Computed values

Calculations on Ti<sub>2</sub>In<sub>5</sub>(100) surface (space group #127) (slab thickness = 14.9 Å) with LDA yield an E<sub>vac</sub> − E<sub>F</sub> of 3.81 eV.

With PBEsol, we obtain for Ir<sub>3</sub>Ni(100) surface (space group #139) (slab thickness = 7.5 Å) an E<sub>vac</sub> − E<sub>F</sub> of 5.53 eV.